Formula; Space group; System; Theory; Substitution energy E_sub [eV]
orthorhombic MgGeN2; Pna21; Au substituting for Mg, 1 in 8; MACE-MPA-0 (machine-learned potential); 4.87